Relaxed structures from a DFT study of these cases:
- an O vacancy with added 2 H near the interface of orthorhombic Hf0.5Zr0.5O2(100) on amorphous SiO2
- an O vacancy near the interface of orthorhombic Hf0.5Zr0.5O2(100) on amorphous SiO2

They can include metastable forms and reference structures, such as a clean host or a free molecule. Learned potentials proposed many of the starting structures, and made any amorphous part.

A periodic cell (H2Hf25O173Si37Zr25, charge +1, net moment 1 μB), relaxed in r2SCAN:
262
Lattice="11.3069 0 0 0.0483 11.343 0 0 0 25.8547" pbc="T T T"
O 9.688 8.016 0.021
O 11.19 10.274 0.039
O 6.745 1.089 0.141
O 2.832 5.999 0.061
O 4.723 7.774 0.229
O 9.312 1.897 0.265
O 0.342 6.779 0.303
O 7.171 8.816 0.274
O 2.458 10.866 0.326
O 4.87 4.176 0.41
Zr 9.103 4.139 0.945
Zr 2.44 1.862 0.957
Hf 1.064 4.963 0.957
Zr 11.327 8.606 1.197
Hf 5.912 2.82 1.349
Zr 4.623 5.926 1.256
Zr 6.874 10.737 1.265
Hf 10.483 0.627 1.427
Hf 8.231 7.425 1.406
Hf 3.656 9.537 1.351
O 1.962 8.447 1.745
O 8.819 10.742 1.712
O 4.274 1.595 1.781
O 10.913 3.696 1.83
O 6.561 6.247 1.834
O 7.699 3.347 2.421
O 2.031 3.435 2.439
O 0.97 1.098 2.463
O 5.385 10.138 2.47
O 3.211 5.615 2.612
O 8.881 5.643 2.58
O 9.936 7.945 2.563
O 6.52 1.063 2.73
O 4.193 7.966 2.741
O 11.062 10.253 2.68
O 0.711 6.164 2.91
O 5.304 4.025 3.016
O 7.516 8.684 2.987
O 3.054 10.735 3.014
O 9.807 1.626 3.101
Zr 0.277 2.873 3.631
Zr 2.434 7.338 3.634
Zr 4.689 0.584 3.684
Zr 7.063 5.136 3.654
Zr 9.296 9.714 3.733
Hf 7.983 1.845 4.022
Hf 3.447 4.107 4.008
Hf 10.312 6.327 4.017
Hf 5.703 8.605 4.026
Hf 1.263 10.92 4
O 3.504 2.015 4.445
O 10.349 4.262 4.504
O 5.853 6.55 4.483
O 1.269 8.818 4.451
O 8.104 11.124 4.516
O 0.521 1.31 5.039
O 7.316 3.584 5.06
O 2.78 5.838 5.097
O 9.592 8.117 5.062
O 5.082 10.369 5.054
O 1.7 3.58 5.231
O 8.496 5.851 5.224
O 6.181 1.325 5.31
O 3.978 8.1 5.304
O 10.756 10.406 5.268
O 4.695 4.269 5.711
O 0.221 6.549 5.696
O 6.992 8.84 5.701
O 2.497 11.102 5.705
O 9.183 2.033 5.758
Zr 2.326 1.829 6.306
Zr 9.124 4.106 6.314
Zr 4.596 6.362 6.312
Zr 0.098 8.65 6.284
Zr 6.877 10.925 6.313
Hf 10.385 0.655 6.632
Hf 8.151 7.441 6.613
Hf 3.672 9.703 6.636
Hf 5.874 2.911 6.675
Hf 1.38 5.155 6.665
O 6.456 6.247 7.113
O 1.945 8.576 7.12
O 4.161 1.752 7.18
O 10.972 3.994 7.162
O 8.708 10.845 7.166
O 0.852 1.147 7.61
O 9.925 7.97 7.645
O 7.646 3.455 7.726
O 3.159 5.678 7.689
O 5.435 10.252 7.675
O 11.058 10.239 7.835
O 2.013 3.412 7.944
O 8.806 5.709 7.854
O 4.295 8.002 7.888
O 6.554 1.181 7.966
O 0.769 6.282 8.341
O 7.541 8.571 8.339
O 9.787 1.771 8.421
O 5.254 3.973 8.419
O 3.083 10.838 8.382
Zr 6.968 5.241 8.937
Zr 2.524 7.45 8.902
Zr 9.239 9.756 8.907
Zr 4.773 0.661 8.983
Zr 0.201 2.905 8.972
Hf 10.234 6.444 9.201
Hf 1.238 10.847 9.165
Hf 5.725 8.724 9.309
Hf 7.956 1.947 9.365
Hf 3.444 4.053 9.372
O 5.718 6.628 9.688
O 1.222 8.788 9.65
O 10.336 4.377 9.834
O 3.541 1.982 9.996
O 8.287 11.291 9.957
O 0.638 1.234 10.131
O 9.627 8.177 10.246
O 2.745 5.839 10.26
O 5.169 10.483 10.27
O 7.324 3.722 10.423
O 8.435 5.998 10.418
O 10.729 10.405 10.379
O 6.206 1.478 10.63
O 1.623 3.558 10.648
O 3.914 8.224 10.559
O 0.027 6.569 11.029
O 7.043 8.968 10.953
O 9.186 2.221 11.149
O 4.689 4.316 11.052
O 2.267 10.853 11.134
Zr 2.191 1.571 11.545
Zr 9.064 4.3 11.522
Zr 4.48 6.425 11.466
Zr 0.162 8.692 11.47
Hf 10.034 0.436 11.695
Zr 6.769 10.978 11.695
Hf 1.241 5.277 11.872
Hf 8.263 7.581 11.861
Hf 5.935 3.065 12.125
O 6.412 6.397 12.168
O 1.86 8.245 12.296
Hf 3.381 9.533 12.326
O 0.289 1.497 12.65
O 10.878 4 12.551
O 8.497 11.127 12.598
O 3.021 5.827 12.83
O 9.917 8.21 12.901
O 3.495 0.986 12.975
O 8.809 5.831 13.017
O 11.011 10.351 12.968
O 6.109 1.282 13.145
O 5.204 10.394 13.103
O 7.484 3.828 13.245
O 4.641 7.757 13.205
O 1.898 3.285 13.307
Si 0.281 2.881 13.468
O 7.316 8.31 13.547
O 4.549 3.427 13.567
Si 6.135 7.255 13.592
Si 4.822 0.508 13.794
O 0.821 5.874 13.788
Si 10.365 9.303 14.044
Si 7.852 5.168 14.177
O 2.725 9.883 14.182
Si 2.304 6.151 14.324
Si 3.189 3.521 14.391
O 6.523 6.037 14.634
O 0.333 8.729 14.838
O 11.002 2.675 14.915
O 9.235 9.631 15.149
O 2.937 4.912 15.161
O 2.567 7.462 15.204
Si 1.903 8.947 15.197
O 4.776 0.661 15.416
O 2.888 2.37 15.494
O 8.736 4.972 15.51
O 0.422 0.345 16.06
Si 11.086 1.81 16.29
Si 4.134 1.829 16.37
O 5.109 3.136 16.509
O 9.453 7.365 16.488
Si 9.232 8.968 16.648
Si 9.523 5.763 16.706
O 1.826 9.563 16.71
O 9.59 1.54 16.794
O 11.042 5.214 16.768
Si 0.59 10.5 17.182
O 0.586 2.732 17.327
O 7.539 2.961 17.341
H 2.13 4.744 17.432
O 7.819 9.219 17.446
O 10.499 9.671 17.404
Si 6.101 3.557 17.715
Si 0.755 4.309 17.654
O 3.707 1.408 17.881
Si 8.642 2.007 18.009
O 6.258 5.14 18.025
O 8.865 5.402 18.142
O 7.914 0.702 18.645
O 0.913 11.26 18.577
Si 7.494 5.729 18.93
Si 7.126 8.853 18.891
H 9.412 2.706 19.046
O 5.564 2.813 19.051
O 0.416 4.445 19.237
O 7.438 7.307 19.166
O 5.508 8.989 19.165
Si 4.287 1.87 19.343
O 1.248 6.927 19.698
O 7.816 9.802 20.011
Si 0.282 10.941 20.03
O 10.026 11.227 20.037
Si 8.435 11.29 19.995
O 4.768 0.566 20.144
Si 1.008 5.444 20.326
O 0.547 9.384 20.294
O 3.304 2.663 20.377
O 7.472 5.013 20.375
O 3.103 8.695 20.395
Si 1.575 8.213 20.63
Si 4.713 8.773 20.579
O 2.432 5.01 20.946
O 0.887 0.518 21.17
O 4.989 4.505 21.154
O 7.93 0.824 21.256
O 5.236 7.438 21.332
Si 3.514 3.925 21.407
Si 6.528 4.616 21.621
O 11.274 5.559 21.566
Si 4.675 0.148 21.71
O 5.052 9.922 21.672
O 7.075 3.211 22.174
O 1.21 7.799 22.173
O 3.223 0.402 22.313
Si 7.189 1.63 22.41
Si 1.664 0.673 22.556
O 5.723 0.983 22.612
O 6.529 5.754 22.796
Si 0.398 6.514 22.793
Si 5.474 6.982 22.862
O 3.411 3.646 23.015
O 1.4 2.144 23.179
O 4.063 6.539 23.535
O 1.541 5.827 23.721
O 10.41 6.796 23.7
O 1.225 10.924 23.67
O 8.09 1.46 23.753
O 6.049 8.191 23.797
Si 2.532 2.853 24.132
Si 2.736 6.647 24.439
O 2.322 8.224 24.788
O 3.334 1.738 24.973
Si 7.935 1.934 25.262
Si 10.184 6.464 25.282
Si 5.769 8.714 25.288
Si 1.137 11.101 25.256
O 1.895 3.581 25.505
O 10.673 4.803 25.526
O 7.434 3.432 25.639
O 5.174 10.173 25.703
O 0.616 1.229 25.794
O 8.637 5.924 25.82

A periodic cell (H2Hf25O173Si37Zr25, charge +2), relaxed in r2SCAN:
262
Lattice="11.3069 0 0 0.0483 11.343 0 0 0 25.8547" pbc="T T T"
O 9.702 7.994 0.025
O 11.202 10.279 0.045
O 6.737 1.076 0.145
O 2.874 5.995 0.131
O 4.938 7.66 0.248
O 9.307 1.891 0.272
O 0.354 6.788 0.334
O 7.268 8.837 0.255
O 2.475 10.939 0.332
O 4.88 4.141 0.392
Zr 2.408 1.853 0.977
Zr 9.109 4.118 0.955
Hf 1.092 4.984 0.999
Hf 3.603 9.361 1.134
Zr 11.313 8.622 1.208
Hf 5.913 2.783 1.347
Zr 4.66 5.857 1.31
Zr 6.849 10.706 1.254
Hf 10.464 0.621 1.431
Hf 8.235 7.403 1.414
O 8.805 10.741 1.731
O 4.251 1.599 1.771
O 10.921 3.681 1.827
O 6.607 6.196 1.856
O 1.893 8.455 1.862
O 7.687 3.323 2.428
O 2.026 3.408 2.446
O 5.334 10.088 2.4
O 0.946 1.088 2.461
O 3.179 5.586 2.632
O 8.903 5.61 2.586
O 9.923 7.931 2.567
O 6.485 1.033 2.733
O 4.175 7.916 2.682
O 11.044 10.243 2.69
O 0.701 6.128 2.93
O 5.285 4.051 2.987
O 7.495 8.669 2.977
O 3.023 10.71 2.988
O 9.79 1.62 3.107
Zr 4.62 0.519 3.629
Zr 0.257 2.852 3.636
Zr 2.436 7.327 3.64
Zr 7.07 5.116 3.659
Zr 9.277 9.703 3.731
Hf 7.953 1.817 4.023
Hf 3.436 4.082 4.015
Hf 10.307 6.309 4.024
Hf 5.669 8.59 3.981
Hf 1.267 10.889 3.985
O 3.5 1.989 4.446
O 10.338 4.244 4.517
O 5.831 6.533 4.468
O 1.253 8.799 4.485
O 8.088 11.104 4.521
O 0.516 1.283 5.038
O 5.071 10.341 5.036
O 7.301 3.558 5.063
O 2.766 5.812 5.112
O 9.575 8.099 5.064
O 1.688 3.556 5.235
O 8.48 5.833 5.226
O 6.178 1.3 5.327
O 3.949 8.082 5.276
O 10.728 10.388 5.273
O 4.692 4.25 5.709
O 0.203 6.53 5.712
O 6.967 8.815 5.69
O 2.494 11.084 5.702
O 9.175 2.016 5.757
Zr 2.32 1.806 6.297
Zr 9.114 4.085 6.311
Zr 4.588 6.343 6.293
Zr 0.078 8.637 6.28
Zr 6.859 10.9 6.301
Hf 10.375 0.638 6.621
Hf 8.132 7.427 6.602
Hf 3.662 9.684 6.627
Hf 5.865 2.882 6.671
Hf 1.372 5.135 6.66
O 6.443 6.232 7.111
O 1.932 8.567 7.132
O 4.146 1.741 7.196
O 10.958 3.979 7.17
O 8.691 10.836 7.168
O 0.84 1.132 7.615
O 9.9 7.959 7.649
O 7.633 3.436 7.729
O 3.152 5.661 7.689
O 5.417 10.239 7.688
O 11.047 10.222 7.838
O 2 3.399 7.947
O 8.794 5.692 7.854
O 4.286 7.986 7.878
O 6.533 1.164 7.982
O 0.761 6.277 8.341
O 7.52 8.568 8.344
O 9.774 1.757 8.428
O 5.248 3.966 8.421
O 3.07 10.825 8.375
Zr 6.954 5.226 8.925
Zr 2.511 7.429 8.884
Zr 9.222 9.754 8.894
Zr 4.754 0.645 8.988
Zr 0.185 2.898 8.966
Hf 10.224 6.434 9.19
Hf 1.226 10.856 9.153
Hf 5.706 8.717 9.301
Hf 7.939 1.934 9.359
Hf 3.437 4.042 9.357
O 5.711 6.631 9.687
O 1.228 8.787 9.668
O 10.341 4.378 9.846
O 3.532 1.976 9.996
O 8.263 11.274 9.961
O 0.612 1.231 10.146
O 9.62 8.171 10.244
O 2.741 5.825 10.255
O 5.111 10.461 10.324
O 7.315 3.712 10.424
O 8.43 5.986 10.411
O 10.716 10.401 10.374
O 6.195 1.463 10.641
O 1.617 3.547 10.646
O 3.891 8.211 10.553
O 0.044 6.586 11.024
O 7.028 8.961 10.961
O 4.684 4.31 11.054
O 2.266 10.872 11.101
O 9.175 2.214 11.15
Zr 2.182 1.582 11.542
Zr 9.054 4.291 11.521
Zr 4.478 6.404 11.459
Zr 0.131 8.706 11.456
Hf 10.044 0.449 11.691
Zr 6.777 10.985 11.705
Hf 8.26 7.561 11.834
Hf 1.232 5.263 11.854
Hf 5.933 3.062 12.129
O 6.413 6.385 12.165
Hf 3.453 9.584 12.218
O 1.894 8.299 12.278
O 10.875 4.001 12.546
O 8.508 11.13 12.602
O 0.28 1.494 12.671
O 3.001 5.841 12.818
O 9.896 8.206 12.889
O 3.496 0.954 12.96
O 8.809 5.832 13.008
O 11.003 10.332 12.955
O 5.211 10.389 13.131
O 6.112 1.28 13.154
O 4.644 7.756 13.184
O 1.89 3.289 13.303
O 7.479 3.833 13.252
Si 0.271 2.887 13.477
O 7.301 8.328 13.524
O 4.533 3.414 13.563
Si 6.13 7.25 13.582
Si 4.822 0.512 13.806
O 0.809 5.902 13.772
Si 10.34 9.293 14.037
O 2.668 9.855 14.078
Si 7.865 5.171 14.183
Si 2.295 6.157 14.318
Si 3.177 3.518 14.395
O 6.543 6.059 14.637
O 0.315 8.711 14.815
O 10.991 2.728 14.926
O 9.214 9.623 15.14
O 2.925 4.918 15.151
O 2.563 7.472 15.19
Si 1.882 8.946 15.161
O 4.752 0.666 15.422
O 2.867 2.371 15.494
O 8.757 4.987 15.507
O 0.408 0.391 16.012
Si 11.07 1.848 16.295
Si 4.112 1.835 16.383
O 5.079 3.147 16.516
O 9.466 7.378 16.497
O 1.836 9.626 16.641
Si 9.532 5.775 16.719
Si 9.237 8.98 16.653
O 9.577 1.556 16.791
O 11.053 5.237 16.795
Si 0.595 10.555 17.139
O 0.564 2.755 17.349
O 7.513 2.958 17.323
O 10.519 9.704 17.365
H 2.132 4.745 17.463
O 7.832 9.227 17.456
Si 6.082 3.556 17.723
Si 0.752 4.327 17.696
O 3.683 1.406 17.887
Si 8.622 2.018 18.005
O 6.247 5.136 18.045
O 8.855 5.401 18.138
O 0.872 -0.001 18.516
O 7.906 0.708 18.645
Si 7.491 5.729 18.939
Si 7.146 8.859 18.907
H 9.382 2.731 19.039
O 5.551 2.794 19.049
O 7.443 7.308 19.167
O 5.533 9.004 19.189
O 0.423 4.471 19.281
Si 4.268 1.861 19.351
O 1.246 6.949 19.693
O 7.868 9.802 20.012
Si 0.306 10.987 19.971
Si 8.459 11.301 19.988
O 10.053 11.29 20.006
O 4.739 0.551 20.149
O 0.561 9.418 20.134
O 3.29 2.659 20.387
O 7.489 5.017 20.385
Si 1.06 5.474 20.35
O 3.111 8.723 20.382
Si 1.568 8.267 20.578
Si 4.719 8.777 20.592
O 2.528 5.068 20.873
O 0.94 0.498 21.146
O 5.031 4.443 21.168
O 7.954 0.817 21.26
O 5.222 7.43 21.343
Si 3.531 3.939 21.388
Si 6.561 4.603 21.637
Si 4.687 0.148 21.721
O 0.116 5.57 21.663
O 5.064 9.922 21.692
O 1.132 7.953 22.119
O 7.145 3.214 22.194
O 3.249 0.413 22.361
Si 7.218 1.628 22.409
Si 1.68 0.658 22.55
O 5.738 1.008 22.596
O 6.522 5.739 22.806
Si 0.454 6.648 22.82
Si 5.5 6.995 22.875
O 3.35 3.714 23
O 1.403 2.124 23.189
O 4.107 6.665 23.635
O 10.418 6.822 23.697
O 1.222 10.919 23.666
O 8.1 1.43 23.764
O 1.611 6.177 23.841
O 6.186 8.186 23.76
Si 2.512 2.89 24.113
Si 2.833 6.909 24.615
O 3.368 1.818 24.977
O 2.647 8.424 25.183
Si 1.141 11.11 25.249
Si 7.931 1.919 25.263
Si 10.204 6.456 25.265
Si 5.882 8.665 25.253
O 1.864 3.603 25.489
O 10.704 4.811 25.537
O 7.436 3.418 25.647
O 5.208 10.097 25.634
O 0.607 1.238 25.784
O 8.662 5.906 25.82

A periodic cell (H2Hf25O173Si37Zr25, charge +3, net moment 1 μB), relaxed in r2SCAN:
262
Lattice="11.3069 0 0 0.0483 11.343 0 0 0 25.8547" pbc="T T T"
O 9.674 8.015 0.02
O 11.182 10.277 0.038
O 6.736 1.091 0.144
O 2.817 6.001 0.064
O 4.709 7.787 0.241
O 9.301 1.893 0.278
O 0.319 6.766 0.311
O 7.157 8.812 0.292
O 2.448 10.866 0.335
O 4.856 4.163 0.422
Zr 2.442 1.853 0.941
Zr 9.096 4.131 0.935
Hf 1.051 4.947 0.919
Zr 4.613 5.926 1.235
Zr 11.319 8.602 1.18
Hf 5.911 2.81 1.345
Hf 3.652 9.53 1.342
Zr 6.863 10.737 1.254
Hf 10.48 0.619 1.418
Hf 8.223 7.421 1.404
O 8.811 10.729 1.726
O 4.272 1.585 1.792
O 10.905 3.697 1.834
O 6.549 6.24 1.842
O 1.955 8.442 1.755
O 7.696 3.342 2.427
O 2.03 3.432 2.442
O 0.962 1.096 2.469
O 5.384 10.134 2.475
O 3.228 5.616 2.616
O 8.873 5.638 2.59
O 9.932 7.944 2.562
O 6.522 1.055 2.737
O 11.065 10.244 2.682
O 4.188 7.972 2.759
O 0.713 6.164 2.925
O 5.306 4.002 3.036
O 7.514 8.662 3.022
O 3.053 10.731 3.028
O 9.805 1.616 3.111
Zr 0.274 2.868 3.614
Zr 7.053 5.128 3.639
Zr 2.419 7.332 3.613
Zr 4.684 0.578 3.671
Zr 9.288 9.714 3.716
Hf 7.982 1.84 4.014
Hf 3.442 4.099 3.989
Hf 10.307 6.325 4.002
Hf 5.696 8.598 4.028
Hf 1.26 10.918 3.99
O 3.502 2.004 4.465
O 10.346 4.26 4.516
O 5.851 6.545 4.501
O 1.271 8.817 4.472
O 8.096 11.115 4.537
O 0.522 1.306 5.05
O 7.318 3.58 5.068
O 2.777 5.83 5.093
O 9.588 8.116 5.067
O 5.082 10.366 5.074
O 1.695 3.574 5.234
O 8.488 5.855 5.237
O 6.173 1.323 5.319
O 3.977 8.095 5.331
O 10.744 10.406 5.27
O 4.69 4.263 5.72
O 0.21 6.548 5.707
O 2.489 11.097 5.724
O 9.181 2.029 5.77
O 6.978 8.835 5.756
Zr 2.333 1.825 6.291
Zr 9.127 4.102 6.295
Zr 4.598 6.346 6.291
Zr 0.094 8.648 6.261
Zr 6.871 10.925 6.304
Hf 10.392 0.653 6.613
Hf 1.38 5.147 6.633
Hf 8.155 7.429 6.602
Hf 3.67 9.703 6.632
Hf 5.875 2.907 6.661
O 6.455 6.26 7.135
O 1.937 8.584 7.147
O 4.161 1.754 7.217
O 10.967 3.993 7.18
O 8.703 10.85 7.182
O 0.849 1.151 7.623
O 7.644 3.45 7.733
O 3.149 5.681 7.681
O 9.905 7.98 7.657
O 5.433 10.252 7.724
O 11.064 10.233 7.837
O 2.015 3.412 7.944
O 8.813 5.704 7.863
O 4.291 8.007 7.919
O 6.544 1.177 7.979
O 0.768 6.292 8.336
O 9.784 1.758 8.446
O 5.262 3.996 8.418
O 7.53 8.581 8.445
O 3.088 10.842 8.395
Zr 6.962 5.236 8.915
Zr 2.497 7.443 8.876
Zr 9.241 9.777 8.881
Zr 4.764 0.657 8.987
Zr 0.204 2.908 8.957
Hf 1.236 10.877 9.144
Hf 10.251 6.445 9.18
Hf 7.947 1.939 9.344
Hf 3.446 4.058 9.34
Hf 5.683 8.725 9.299
O 5.733 6.655 9.711
O 1.246 8.807 9.711
O 10.389 4.402 9.875
O 3.556 1.994 10.004
O 8.23 11.254 9.978
O 0.623 1.246 10.154
O 2.756 5.836 10.245
O 9.638 8.18 10.252
O 7.336 3.717 10.421
O 8.463 5.973 10.404
O 10.717 10.417 10.386
O 5.106 10.46 10.388
O 6.202 1.485 10.641
O 1.639 3.551 10.642
O 3.883 8.23 10.575
O 4.706 4.333 11.046
O 0.101 6.641 11.037
O 7.019 8.946 11.121
O 2.276 10.902 11.071
O 9.181 2.21 11.153
Zr 4.479 6.409 11.448
Zr 2.196 1.605 11.535
Zr 9.077 4.268 11.516
Zr 0.143 8.749 11.463
Hf 10.07 0.464 11.716
Zr 6.814 11.055 11.735
Hf 8.329 7.51 11.781
Hf 1.226 5.252 11.851
Hf 5.945 3.088 12.115
Hf 3.552 9.687 12.125
O 6.435 6.383 12.178
O 1.953 8.432 12.394
O 10.881 3.98 12.553
O 8.53 11.175 12.639
O 0.304 1.487 12.679
O 2.992 5.865 12.793
O 3.513 0.875 12.937
O 9.884 8.222 12.873
O 8.848 5.848 13.006
O 11.013 10.329 12.978
O 6.126 1.303 13.153
O 4.655 7.769 13.18
O 5.256 10.392 13.174
O 1.901 3.276 13.303
O 7.471 3.876 13.259
O 7.269 8.429 13.447
Si 0.283 2.877 13.494
O 4.525 3.389 13.534
Si 6.122 7.256 13.555
Si 4.848 0.527 13.818
O 0.812 5.87 13.766
Si 10.326 9.287 14.044
O 2.574 9.815 13.98
Si 7.911 5.192 14.189
Si 2.294 6.14 14.304
Si 3.187 3.507 14.395
O 6.654 6.184 14.661
O 0.28 8.652 14.814
O 10.987 2.697 14.93
O 2.958 4.916 15.129
Si 1.843 8.899 15.136
O 9.181 9.579 15.138
O 2.57 7.457 15.169
O 4.764 0.675 15.427
O 2.876 2.36 15.488
O 8.781 4.964 15.51
O 0.406 0.364 16.034
Si 11.064 1.82 16.305
Si 4.119 1.844 16.394
O 5.079 3.161 16.508
O 9.457 7.35 16.496
O 1.851 9.615 16.588
Si 9.548 5.751 16.734
Si 9.234 8.95 16.667
O 9.572 1.538 16.798
O 11.07 5.216 16.782
Si 0.609 10.517 17.146
O 0.582 2.724 17.337
O 7.511 2.95 17.31
O 10.534 9.66 17.348
H 2.151 4.713 17.433
O 7.834 9.216 17.463
Si 6.089 3.565 17.716
Si 0.772 4.298 17.674
O 3.691 1.412 17.891
Si 8.612 2.01 18.008
O 6.267 5.146 18.022
O 8.871 5.38 18.15
O 7.888 0.706 18.648
O 0.959 11.227 18.551
Si 7.501 5.724 18.943
Si 7.138 8.849 18.915
H 9.375 2.725 19.038
O 5.553 2.816 19.045
O 0.433 4.433 19.25
O 7.464 7.302 19.171
O 5.521 8.978 19.175
Si 4.281 1.87 19.357
O 1.251 6.919 19.697
O 7.837 9.804 20.021
Si 0.297 10.929 20.004
O 10.046 11.244 19.958
Si 8.45 11.295 19.987
O 4.769 0.562 20.143
Si 1.015 5.441 20.338
O 0.535 9.37 20.274
O 3.297 2.662 20.385
O 7.473 5.004 20.382
O 3.1 8.698 20.39
Si 1.573 8.21 20.626
Si 4.709 8.765 20.583
O 2.438 5.015 20.962
O 0.901 0.496 21.153
O 4.996 4.492 21.158
O 7.979 0.826 21.261
O 5.224 7.426 21.337
Si 3.518 3.926 21.412
Si 6.532 4.607 21.631
O 11.271 5.558 21.568
Si 4.685 0.14 21.709
O 5.054 9.913 21.674
O 7.087 3.204 22.184
O 1.206 7.801 22.173
O 3.235 0.401 22.319
Si 7.21 1.622 22.404
Si 1.671 0.659 22.542
O 5.746 0.968 22.601
O 6.524 5.745 22.806
Si 0.386 6.519 22.79
Si 5.469 6.973 22.864
O 3.414 3.647 23.022
O 1.402 2.129 23.172
O 4.058 6.542 23.551
O 1.523 5.835 23.732
O 10.397 6.799 23.698
O 1.23 10.915 23.666
O 8.099 1.448 23.759
O 6.048 8.182 23.805
Si 2.531 2.842 24.118
Si 2.723 6.653 24.438
O 2.308 8.227 24.813
O 3.333 1.734 24.975
Si 1.133 11.098 25.247
Si 7.931 1.93 25.258
Si 10.167 6.461 25.273
Si 5.763 8.714 25.285
O 1.887 3.571 25.494
O 10.656 4.792 25.513
O 7.427 3.427 25.643
O 5.171 10.176 25.704
O 0.612 1.225 25.796
O 8.626 5.922 25.83
